palladium impurity at the CSL Σ5 (310)[001] symmetric tilt boundary in fcc copper, 0.81 nm² per solute atom by PBEsol (remark: the same calculation in r2SCAN missed its lab check) => solute segregation energy to the lowest-energy site from a substitutional site in bulk Cu (negative if bound) -0.46 eV